First-principles data

When Hf on Ge's site in alpha-quartz GeO2 (P3121) (net spin 1 μB at charge +1 and 0 μB at charge 0) is calculated with DD-r²SCAN (remark: such values missed their lab check), the energy released on relaxing charge state +1 from the equilibrium geometry of charge state 0 to its own is 1.32 eV, the dimensionless Huang–Rhys coupling constant S for the defect relaxing in charge state +1 from its charge 0 geometry is 42, the ħω_eff, charge state q = +1, along the +1/0 configuration coordinate is 26 meV, the energy released on relaxing charge state 0 from the equilibrium geometry of charge state +1 to its own is 1.60 eV, the dimensionless Huang–Rhys coupling constant S for the defect relaxing in charge state 0 from its charge +1 geometry is 41 and the ħω_eff, charge state q = 0, along the +1/0 configuration coordinate is 35 meV. When an ordered monolayer of the sulfonic acid C18H38O3S (R-SO3H → RSO3* + ½ H2, R = octadecyl) on clean Ag(111) (3.97 molecules per square nanometre, with 2 in the computational cell) is calculated with rev-vdW-DF2 (remark: not checked against measurements), the average reaction energy per adsorbate (uncoated surface and gas as reference, negative = favourable) is -2.17 eV, the area-normalized reaction energy with respect to the uncoated substrate and the vapor (negative values favorable) is -8.6 eV/nm² and the bare-substrate work function is 4.80 eV. We ran r²SCAN on an O atom (bonded to 2 In, 1 Ga and 1 Zn; 3.47 Å from the defect) at an O vacancy (charge +2; the missing O was bonded to 3 In and 1 Zn; nearest metals In at 2.2 Å, In at 2.4 Å, Zn at 2.7 Å, In at 2.7 Å and Zn at 2.9 Å) in amorphous In-Ga-Zn oxide (In:Ga:Zn = 3:1:1) (remark: not checked against measurements; a learned potential made the glass; without the cell's charged background, about 0.2 eV higher per unit of positive charge; with the core hole its sign may differ) and found that its O 1s binding energy shift in the initial-state approximation, relative to the O mean in the pristine film is 0.38 eV and its ΔEB(O 1s, initial state) with respect to the same site in the defect-free cell is 0.17 eV. When a surface Ru atom (bonded to 3 H and 9 Ru, and to N of the adsorbate; 0.2 Å above the adsorbate-free surface's top heavy atom) beside intact adsorbed (3-aminopropyl)triethoxysilane on Ru(0001), with a full layer of H in fcc hollows (coverage 0.63 per nm²) is calculated with r²SCAN+rVV10 (remark: at best metastable, as a reacted form is lower), the shortest Ru-H bond distance is 1.89 Å, the largest bond length d(Ru–H) is 1.96 Å, the min. Ru-Ru bond distance is 2.71 Å, the longest Ru–Ru bond is 2.73 Å and the Ru(surface)-N(adsorbate) bond distance is 2.33 Å. When an O atom (bonded to 3 Ga; 3.66 Å from the defect) at an O vacancy holding two H (charge +2; as one H on metal and a hydroxyl; the missing O was bonded to 3 Ga; nearest metals Ga at 1.7 Å, Ga at 2.1 Å, Ga at 2.9 Å, Ga at 3.3 Å and Ga at 3.4 Å) in amorphous Ga2O3 is calculated with HSE06 on r²SCAN geometries (remark: such values missed their lab check; a learned potential made the glass), the oxygen-17 quadrupolar coupling C_Q is 7.28 MHz. We ran optB86b-vdW on r²SCAN geometries on a chromium-for-niobium substitution in Nb4N3 (I4/mmm) (most stable of the symmetry-inequivalent sites) (remark: not checked against measurements) and found that its Cr impurity formation energy, referenced to bulk Cr and bulk Nb is 1.51 eV. We ran transition-state theory on r²SCAN+rVV10 on the reaction H2 → H* + H* (dissociative adsorption) on clean Au(111) (1.16 nm² surface cell) (remark: this method missed its lab check on barriers) and found that its log10 of the gas-surface reaction rate in s⁻¹ per free site at a reactant gas pressure of 1 Torr and 100 °C is -5.5, its log10 of the gas-surface reaction rate in s⁻¹ per free site at a reactant gas pressure of 1 Torr and 200 °C is -3.4, its log10 of the gas-surface reaction rate in s⁻¹ per free site at a reactant gas pressure of 1 Torr and 300 °C is -2.0 and its log10 of the gas-surface reaction rate in s⁻¹ per free site at a reactant gas pressure of 1 Torr and 400 °C is -1.1. When the reaction Cu(hfac)2* → Cu(CF3C(O)CC(CF3)O)(hfac)* + H* on Al-terminated θ-CuAl2(001) precovered with 10.9 H per nm² (1.83 nm² cell, hfac: hexafluoroacetylacetonate) is calculated with optB88-vdW//rev-vdW-DF2 (remark: the same calculation in rev-vdW-DF2 missed its lab check on clean surfaces' barriers; the barrier may be too high, as the path starts above the reactants' lowest state; the surface itself rearranges; the layer rearranges into a higher form than its reference, and a lower one may exist; a lower path, on which other bonds change too, may exist; further bonds break past the saddle), the transition-state energy referenced to the vapour-phase reactant is -1.68 eV and the transition-state energy relative to that on the clean surface, both referenced to the gas phase is 2.78 eV.